Computed values

## CaAlGa₃O₇ (space group P1), +2% strain along [010], no Poisson relaxation
DD-RSH-CAM results
calculated smallest direct gap: 6.845 eV